DFT results

| Formula | Space group | Theory | Volume per atom [Å3/atom] |
|---|---|---|---|
| SrNiLiGa | R3m | PBEsol | 20.3 |